single silver adatom on copper (111) subjected to 3% in-plane biaxial compression by RPBE (remark: the same calculation in r2SCAN+rVV10 missed its lab check on metal adatoms) => adsorption energy referenced to the isolated gas-phase atom (negative if bound) -1.773 eV